Computed values

AlCu in P4/mmm | PBEsol | lattice constant a 2.793 Å | c-axis lattice parameter 3.353 Å
C15 SrIr2 | PBEsol | lattice constant a 7.647 Å [experimental value: a = 7.7 Å (C15)]
Ba2SrZr3O9 in #164 | PBE | lattice constant a 5.964 Å | c-axis lattice parameter 7.299 Å | mass density 5.761 g/cm³ | mean nearest-neighbour distance 2.279 Å | avg. distance from Zr to its 6 NNs 2.108 Å
WSeTe in P-3m1 | rev-vdW-DF2 | lattice constant a 3.423 Å | c-axis lattice parameter 27.26 Å | mass density 9.372 g/cm³ | mean nearest-neighbour distance 2.618 Å | mean interlayer distance 6.815 Å
In5P4As in Imm2 | PBE | lattice constant a 4.238 Å | b lattice parameter 21.18 Å | c-axis lattice parameter 5.986 Å | mass density 4.775 g/cm³ | mean nearest-neighbour distance 2.583 Å | shortest interatomic contact 2.574 Å
AlBP2 in #115 | PBEsol | lattice constant a 3.470 Å | c-axis lattice parameter 5.218 Å | mass density 2.637 g/cm³ | mean nearest-neighbour distance 2.110 Å | avg. distance from P to its 4 NNs 2.178 Å
In2AlAs3 in #156 | PBE | lattice constant a 4.265 Å | c-axis lattice parameter 10.46 Å
TiMoCN in P3m1, In substituting for Mo, 1 in 9 | r2SCAN | lattice constant a 2.986 Å | c-axis lattice parameter 5.448 Å | average distance from the dopant site to its 6 nearest neighbors 2.324 Å | lattice volume change on a per-atom basis 2.097 %